Formula & Symmetry & Case & Functional & Remark & Result \\
\hline
m-HfO2 & - & (C(O)–H(i)) defect complex, O site surrounded by 3 Hf atoms averaging 2.08 Å away, m_tot(q = +1) = 0 μB, m_tot(q = 0) = 1 μB & HSE & it has rearranged away from the named sites; a lower electronic state was found; one charge is never the lowest (negative U); one vibration describes it poorly; such values missed their lab check & Huang–Rhys factor S for relaxation in charge state +1 from the geometry of charge state 0 32; energy of the effective phonon mode at charge +1, 1D configuration coordinate for the +1/0 transition 73 meV; energy of the effective phonon mode at charge 0, 1D configuration coordinate for the +1/0 transition 50 meV \\
quartz (SiO2) & P3_221, #154 & Fe(i), total magnetization (μB): 3 for q = -1, 2 for q = -2, metastable minimum for q = -2 & HSE & one vibration describes it poorly; such values missed their lab check & Huang–Rhys factor S for relaxation in charge state -1 from the geometry of charge state -2 34; energy of the effective phonon mode at charge -1, 1D configuration coordinate for the -1/-2 transition 31 meV; energy of the effective phonon mode at charge -2, 1D configuration coordinate for the -1/-2 transition 29 meV; PL FWHM (0 K, hole capture, initial charge -2) 0.50 eV \\